Task: estimate the r²SCAN on r²SCAN+rVV10 geometries result for intact adsorbed SiHCl3 on bare AlN(10-10) (coverage 1.08 per nm²) (remark: partly dissociated, with a bond stretched by over 18%; at best metastable, as a reacted form is lower).
Answer: adsorption-induced vacuum level shift ΔE_vac (relative to the surface without adsorbate) 0.50 eV

Task: estimate the r²SCAN on r²SCAN+rVV10 geometries result for intact adsorbed Sn(NMe2)4 on monoclinic ZrO2(-111) hydroxylated to 4.5 bridged OH groups/nm² (surface coverage 0.75 nm⁻²) (remark: a bond of the surface opens).
Answer: adsorption-induced vacuum level shift ΔE_vac (relative to the surface without adsorbate) -0.05 eV

Q: What does r²SCAN on r²SCAN+rVV10 geometries give for the adsorbed product of the step O-AlH2(NMe3)* + O3 → O-AlH(NMe3)(OOOH)* (earlier: AlH3(NMe3) binds at O-H and loses H as H2) on (101) face of alpha-cristobalite SiO2 carrying 4.9 hydroxyls per square nanometre as single silanols (surface coverage 0.61 nm⁻²) (remark: the product may have lower forms)?
A: The adsorption-induced vacuum level shift ΔE_vac (relative to the surface without adsorbate) is -0.92 eV.

Q: What does r²SCAN on r²SCAN+rVV10 geometries give for reacted acetic acid (split into C2H3O2 (on Al) and H (on O)) on pristine surface of amorphous Al2O3 (surface coverage 0.90 nm⁻²) (remark: one small patch, and a learned potential made the glass; other products may be lower)?
A: The adsorption-induced vacuum level shift ΔE_vac (relative to the surface without adsorbate) is -0.42 eV.

Task: estimate the r²SCAN on r²SCAN+rVV10 geometries result for the adsorbed product of the step O-H* + ZrCp(NMe2)3 → O-Zr(C5H5)(NMe2)2* + HNMe2 on hydroxylated wurtzite ZnO(0001), with 5.6 bridging OH per nm² (coverage 0.92 per nm²) (remark: the slab has an unscreened polarization field; the product may have lower forms).
Answer: adsorption-induced vacuum level shift ΔE_vac (relative to the surface without adsorbate) 1.36 eV

Task: estimate the r²SCAN on r²SCAN+rVV10 geometries result for intact adsorbed BF3 on hydroxylated anatase TiO2 (001) facet with 4.7 singly coordinated OH groups per nm² (surface coverage 0.78 nm⁻²) (remark: the real surface's full reconstruction is left out).
Answer: adsorption-induced vacuum level shift ΔE_vac (relative to the surface without adsorbate) 0.70 eV

Task: estimate the r²SCAN on r²SCAN+rVV10 geometries result for the adsorbed product of the step O-H* + SiH2Cl2 → O-SiH2Cl* + HCl on Ge(100)-2×1 surface saturated with H–Ge–Ge–OH dimers, all oriented the same way within a row (surface coverage 0.78 nm⁻²) (remark: the product may have lower forms).
Answer: adsorption-induced vacuum level shift ΔE_vac (relative to the surface without adsorbate) 0.12 eV

Task: estimate the r²SCAN on r²SCAN+rVV10 geometries result for intact adsorbed AlMe3 on F-terminated amorphous HfO2 (6.7 F nm⁻²) (surface coverage 0.84 nm⁻²) (remark: one small patch, and a learned potential made the glass; the surface is metastable, as it has a lower form).
Answer: adsorption-induced vacuum level shift ΔE_vac (relative to the surface without adsorbate) 0.05 eV

Q: What does r²SCAN on r²SCAN+rVV10 geometries give for reacted CH2 (turned into CH3 (with H from the slab, on Si)) on Si(111), with one H on each top Si atom (coverage 0.87 per nm²) (remark: other products may be lower)?
A: The adsorption-induced vacuum level shift ΔE_vac (relative to the surface without adsorbate) is -0.15 eV.

Q: What does r²SCAN on r²SCAN+rVV10 geometries give for reacted SiMe2(NMe2)2 (split into C4H12NSi (on Ga and O) and C2H6N (on Ga)) on clean β-Ga2O3(010) surface (surface coverage 0.73 nm⁻²) (remark: the surface is metastable, as it has a lower form; other products may be lower)?
A: The adsorption-induced vacuum level shift ΔE_vac (relative to the surface without adsorbate) is -1.44 eV.

Q: What does r²SCAN on r²SCAN+rVV10 geometries give for reacted SiMe3Cl (split into C2H6ClSi (on C and Si) and CH3 (on Si)) on clean (11-20) surface of the 4H polytype of SiC (surface coverage 0.93 nm⁻²) (remark: other products may be lower)?
A: The adsorption-induced vacuum level shift ΔE_vac (relative to the surface without adsorbate) is -1.02 eV.

Q: What does r²SCAN on r²SCAN+rVV10 geometries give for intact adsorbed HfF4 on a-Si2N2O carrying 1.7 NH2, 3.4 OH and 3.4 NH groups per square nanometre (surface coverage 0.85 nm⁻²) (remark: one small patch, and a learned potential made the glass; the surface is metastable, as it has a lower form)?
A: The adsorption-induced vacuum level shift ΔE_vac (relative to the surface without adsorbate) is 1.30 eV.